First-principles data

crystal, space group, theory, density ρ [g/cm3], cohesive energy per atom [eV atom⁻¹]
orthorhombic BiLi₇S₂, "Pnma, No. 62", r2SCAN+rVV10, 3.18, 3.14